| Compound | System | Theory | Remark | Activation barrier (from the adsorbed state) [eV] | Transition-state energy (relative to the separated reactants) [eV] |
|---|---|---|---|---|---|
| amorphous HfO$_{2}$ (6.7 OH·nm⁻²) following chemisorption of Mo(cht)(CO)$_{3}$ as Mo(cht)(CO)$_{2}$* + CO | reaction Mo(cht)(CO)2* + H2 → Mo(cht)(CO)2(H2) (which leaves the surface), 1.19 nm² surface unit cell | rev-vdW-DF2//r2SCAN+rVV10 | not checked against measurements; a higher saddle may lie on the way; one patch of a glass that a learned potential made; the precursor's own reaction is doubtful; the reference surface relaxed to a lower form; the surface rearranged as it relaxed | 0.75 | 0.65 |